First-principles data

Formula	Space group	Method	Calculated smallest valence-to-conduction band separation at the same k-point [eV]	Spectral weight of the quasiparticle peak at the VBM	QP weight at the CBM	Calculated band gap including spin-orbit coupling [eV]	Calculated direct gap E_g,dir with spin-orbit coupling included [eV]
In2ZnSeS3	P1	GW (G₀W₀@r2SCAN)	2.71	0.77	0.80	2.68	2.68